Within r²SCAN+rVV10//rev-vdW-DF2, the reaction Sc(Me-amd)2* → Sc(Me-amd)* + Me-amd* on Al/Sc-terminated Al3Sc(111) (Me-amd: N,N'-dimethylacetamidinate) (remark: the same calculation in rev-vdW-DF2 missed its lab check) is found to have an activation barrier relative to the adsorbed reactant of 1.12 eV.